Computed values

Within ωB97M-V/SMD//B3LYP-D4, the aqueous cleavage of the In-N bond of InCl2(H2O)-NHIn(OH)2(H2O) (a cluster model of InN) by OH⁻ (3 further explicit waters, etchant at 1 mol/L, hydrolysis) (remark: this method missed its lab check; the metal has fewer neighbors than in many solids, so may react far more easily than its film; the metal may hold too few waters; ωB97M-V's barriers on metals are below measured ones; forms with a further bridge, which can be much lower, were left out) is found to have a gas-phase electronic term ΔE‡_gas of the Gibbs energy of activation at 25 °C of 73.9 kJ/mol, a continuum solvation contribution to the Gibbs energy of activation at 25 °C of -16.6 kJ/mol, a contribution of the zero-point energy change to the free energy of activation at 25 °C of -0.8 kJ/mol, a thermal enthalpy component of the free energy barrier at 25 °C of -1.7 kJ/mol and an entropic component of the activation free energy (−TΔS, 25 °C) of 3.1 kJ/mol.
thermal atomic layer deposition of Ti5Si3 on the Si/Ti-terminated Ti5Si3(0001) surface using Ti(N(CH3)2)_4 followed by SiH2Cl2 (doses: 10 Pa for 2 s then 100 Pa for 10 s, with 5 s purges) was studied in a mean-field microkinetic model on rev-vdW-DF2 (worse than guessing on published processes) (remark: this model missed its lab check; the model has no sink for the precursor's carbon, so any that stays limits growth; some by-products' volatility is assumed; no growth of Ti5Si3, with solid TiCl3 favoured; that may be false, as this functional puts deposition too far uphill), where its net number of Si atoms deposited per unit area per cycle at 100 °C equals 0.00 atoms/nm² and its net number of Ti atoms deposited per unit area per cycle at 100 °C equals 0.00 atoms/nm².
The reaction Si* + 4 CH3COOH(g) → Si vacancy holding 4 H + Si(CH3COO)4(g) at a top Si atom (originally bonded to 4 O) on a-SiO2, 1.4 free OH per square nanometre (1.45 nm² supercell) was studied in r²SCAN+rVV10 (remark: this method missed its lab check on which materials etch; a state may be metastable; another Si also takes a fifth neighbour, which the equation doesn't show; one patch of a glass that a learned potential made; the site is in a strained three-membered ring; the surface is metastable, as it has a lower form), where its overall reaction energy per removed atom equals -1.83 eV.
Within G0W0@ωB97X-D3(BJ)//ωB97X-D3(BJ), gaseous ZnMe(hmds) (name: (bis(trimethylsilyl)amido)(methyl)zinc) (remark: not checked against measurements) is found to have an ionization energy of occupied level 14, counted from the highest, degenerate levels grouped of 14.5 eV, an ionization energy of occupied level 15, counted from the highest, degenerate levels grouped of 14.9 eV, an ionization energy of occupied level 16, counted from the highest, degenerate levels grouped of 15.9 eV, an ionization energy of occupied level 17, counted from the highest, degenerate levels grouped of 16.6 eV, an ionization energy of occupied level 18, counted from the highest, degenerate levels grouped of 16.7 eV and an ionization energy of occupied level 19, counted from the highest, degenerate levels grouped of 17.0 eV.